NbMo<sub>3</sub>N<sub>4</sub> (#187), under biaxial strain of -2% in the (10-10) plane | r²SCAN | average volume per atom 10.0 Å3/atom
MgMnSeTe (#6), [001] axis strained uniaxially by +2% | GGA-PBEsol | distance from tellurium to the furthest atom in its first coordination sphere 2.978 Å | average lateral strain -0.523 %